Calculated properties

At the PBEsol level, Si: the Si(001) surface with 4 O and 1 H added, structure d58012 shows an energy from the start of 0.26 eV.